First-principles data

1. ordered Hf0.5Ti0.5VO4 (Pm, No. 6): GGA-PBE mean nearest-neighbour (NN) distance of titanium for a coordination number of 5 1.930 Å, mean nearest-neighbour (NN) distance of hafnium for a coordination number of 5 2.025 Å
2. Hf1 O8 Ti1 V1 W1 (Pm, No. 6): GGA-PBEsol mean nearest-neighbour (NN) distance of titanium for a coordination number of 5 1.896 Å, mean nearest-neighbour (NN) distance of tungsten for a coordination number of 5 1.929 Å